{"compound": "surface-bound AlHCl2 on aluminum-terminated Al3Ta(110)", "method": "r²SCAN+rVV10//rev-vdW-DF2", "remark": "the same calculation in rev-vdW-DF2 missed its lab check on binding energies", "harmonic Gibbs free energy of adsorption at 10 Pa and 200 °C [eV]": -1.08, "harmonic Gibbs free energy of adsorption at 10 Pa and 300 °C [eV]": -0.82, "harmonic Gibbs free energy of adsorption at 10 Pa and 400 °C [eV]": -0.56}
{"compound": "dinickel germanide", "space_group": "P63/mmc", "system": "r2SCAN structure", "method": "HSE06 + Boltzmann transport with a constant mean free path", "remark": "not checked against measurements; the lattice has imaginary phonons at 295 K in one or more functionals", "transverse orbital magnetoresistance ratio averaged over three axes for field times mean free path of 100 T nm [%]": 0.73, "transverse orbital magnetoresistance ratio averaged over three axes for field times mean free path of 1000 T nm [%]": 20, "longitudinal orbital magnetoresistance Δρ/ρ at Bℓ = 100 T nm, averaged over three axes [%]": 0.36, "longitudinal orbital magnetoresistance Δρ/ρ at Bℓ = 1000 T nm, averaged over three axes [%]": 9.1}
{"compound": "monoclinic (P21/c) ZrO2 with La on 6.25% of the cation sites and V on 6.25% of the cation sites", "system": "stress-free, one quasi-random Zr28La2V2O64 cell", "method": "hybrid DFT (HSE06)", "average low-frequency dielectric constant at constant strain": 22.3, "lowest principal static κ at fixed strain": 17.1, "intermediate principal value of the clamped static dielectric tensor": 23.2, "greatest principal value of the static relative permittivity tensor at zero strain change": 26.7}
{"compound": "low-density a-InGaZnO4 model with ρ = 5.53 g·cm⁻³", "system": "O atom (neighbours Zn at 1.96 Å (which has 4 O), In at 2.08 Å (4 O), In at 2.13 Å (5 O), In at 2.46 Å (5 O); 2.51 Å from the defect) at an O vacancy (charge +2; the missing O was bonded to 1 In, 1 Ga and 1 Zn; nearest metals Ga at 2.0 Å, Zn at 2.1 Å, In at 2.3 Å, Ga at 2.6 Å and Ga at 3.3 Å)", "method": "DFT (r2SCAN)", "remark": "such values missed their lab check; a learned potential made the glass; includes a lasting rearrangement of the glass", "nuclear quadrupole coupling constant C_Q of ¹⁷O [MHz]": -3.66, "asymmetry parameter η of the electric field gradient tensor": 0.41}
{"compound": "adsorbate-free Mo (110) facet", "system": "C atom (bonded to 3 H and N; one of 8 alike) of intact adsorbed Zr(NMe2)4, coverage 0.89 per nm²", "method": "r²SCAN ΔSCF on r²SCAN+rVV10 geometries", "remark": "its lab check passed, but had no case like this", "binding energy of the C 1s photoemission line (zero at the Fermi level, calibrated using one measured line) [eV]": 285.65}
{"compound": "a single Ru adatom on Ta(110) with Ag in a quarter of its top layer", "method": "DFT (PBEsol)", "remark": "not checked against measurements; the added element's arrangement is assumed", "adatom migration barrier for hopping in the most favourable direction [eV]": 1.492, "adatom–surface atom exchange barrier, E_ex [eV]": 1.659}
{"compound": "isolated neutral Os–Os diatomic system", "system": "lowest electronic state found, relative to the separate atoms", "method": "scalar-relativistic LDA", "remark": "not checked against measurements", "interaction energy at a separation of 1 Å [eV]": 286.8}
{"compound": "product complex of the gas-phase ligand exchange Al(N(CH3)2)3 + BH3 → AlH(N(CH3)2)2 + BH2N(CH3)2", "system": "singlet", "method": "PW6B95-D3(BJ)//ωB97X-D3(BJ)", "remark": "not checked against measurements", "ΔH(298 K) relative to separated reactants [kJ/mol]": -244.6}
{"compound": "single Ga-for-Nb substitution 0.7 Å under the terminating Si plane of NbSi2(10-12)", "method": "rev-vdW-DF2", "height of Ga relative to the top atomic plane of the clean surface [angstrom]": -0.30, "off-site displacement of Ga [angstrom]": 0.71, "minimum Ga–Si interatomic distance [angstrom]": 2.73, "minimum Ga–Nb interatomic distance [angstrom]": 2.87, "QTAIM charge of Ga [e]": 0.23, "largest atomic displacement in the host lattice [angstrom]": 1.11}
{"compound": "the reaction SiH3CH3* → CH3* + SiH3* on Si-terminated CoSi2(111)", "method": "harmonic transition-state theory on optB88-vdW//rev-vdW-DF2", "remark": "the same calculation in rev-vdW-DF2 missed its lab check on barriers", "log10 of the forward rate constant in s⁻¹ at 200 °C": -7.2, "log10 of the forward rate constant in s⁻¹ at 300 °C": -3.9, "log10 of the forward rate constant in s⁻¹ at 400 °C": -1.6, "log10 of the reverse rate constant in s⁻¹ at 300 °C, per site at unit coverages": -7.9, "base-10 logarithm of the reactive sticking coefficient at 300 °C": -15.9}
{"compound": "F in place of C in a stack of (001) monoclinic HfO2 between (001) Ti3AlC electrodes", "system": "2.1 Å inside the electrode from interface 1, at a site bonded to 6 Ti, 7.5×10¹³ per cm²", "method": "DFT (PBEsol)", "remark": "one site in one model", "Bader charge on F [e]": -0.91}
{"compound": "amorphous HfO2 with 6.7 OH per nm²", "system": "reaction O-[C4H12NSi]* + HfCpCl3 → O-Hf(C5H5)Cl2* + [C4H12NSi]Cl (HfCpCl3 = trichloro(cyclopentadienyl)hafnium) at a full inhibitor layer of bis(dimethylamino)dimethylsilane (bound by SiMe2(NMe2)2 + H* → SiC4H12N* + C2H7N; 1.7 per nm²), less one molecule per cell,, 1.19 nm² cell, gas at 10 Pa", "method": "transition-state theory on r²SCAN+rVV10", "remark": "not checked against measurements; one patch of a glass that a learned potential made; with estimated vibrations", "log10 of the net turnover frequency in s⁻¹ at 150 °C, neglecting competing reactions": -17.0, "log10 of the net turnover frequency in s⁻¹ at 250 °C, neglecting competing reactions": -14.3, "log10 of the net turnover frequency in s⁻¹ at 350 °C, neglecting competing reactions": -12.4}
{"compound": "bare (110) face of tungsten", "system": "reaction Hf(NEtMe)4 → Hf(NEtMe)3* + NEtMe* (Hf(NEtMe)4 = tetrakis(ethylmethylamido)hafnium) at a full inhibitor layer of bis(dimethylamino)dimethylsilane (bound by SiMe2(NMe2)2 → SiC4H12N* + C2H6N*; 1.3 per nm²), 1.48 nm² cell, gas at 10 Pa", "method": "transition-state theory on optB88-vdW//r²SCAN+rVV10", "remark": "not checked against measurements; an unconfirmed saddle; the inhibitors move aside, over an unknown barrier; the product can fall back, so it assumes a further step that takes 1 s; the top may be a constrained point on the way into the layer; with estimated vibrations", "log10 of the net turnover frequency in s⁻¹ at 150 °C, neglecting competing reactions": -35.5, "log10 of the net turnover frequency in s⁻¹ at 250 °C, neglecting competing reactions": -32.7, "log10 of the net turnover frequency in s⁻¹ at 350 °C, neglecting competing reactions": -30.7}
{"compound": "Br ligand loss on Al/Sc-terminated Al3Sc(111) (Al(CH3CH(CH2)CH3)Br2* → Al(CH3CH(CH2)CH3)Br* + Br*)", "method": "r²SCAN+rVV10//rev-vdW-DF2", "remark": "the same calculation in rev-vdW-DF2 missed its lab check", "transition-state energy relative to the adsorbed reactant [eV]": 0.07, "saddle-point energy with respect to the gaseous reactant [eV]": -2.08}
{"compound": "B2 YAl", "method": "PBEsol + Boltzmann transport with electron-phonon scattering", "remark": "the same calculation in r2SCAN missed its lab check; the phonons aren't converged", "ρ_ph(295 K) [μΩ cm]": 20.7, "phonon-limited electron mean free path at 295 K, calculated as ρλ divided by the phonon-limited resistivity [nm]": 11.2}
{"compound": "gas-phase dissociative ionization e⁻ + MoOCl(OEt) → MoOCl + OEt⁺ (rearranged) + 2 e⁻", "method": "B2GP-PLYP-D3(BJ)//ωB97X-D3(BJ)", "remark": "not checked against measurements", "thermochemical reaction threshold ΔE(0 K) [eV]": 10.53}